Computed values

* product adduct in the gas-phase ligand-exchange reaction of SiHCl$_2$CH$_3$ with Al(CH$_3$)$_3$ to give SiCl$_2$(CH$_3$)$_2$ and AlH(CH$_3$)$_2$, spin singlet: ωB97X-D3(BJ) Al-H distance (bond that the reaction forms) 1.61 Å, Al-H Mayer bond order (bond that the reaction forms) 0.89
* the gas-phase ligand exchange AlHF2 + SiH4 → AlH2F + SiH3F: ωB97X-D3(BJ) Al-H distance (new bond in the first product) 1.58 Å, Al-H Mayer bond order (new bond in the first product) 0.96, Hirshfeld charge on the Al in the first product 0.61 e, Si-F distance (new bond in the second product) 1.61 Å, Si-F Mayer bond order (new bond in the second product) 1.06, Hirshfeld charge on the Si in the second product 0.43 e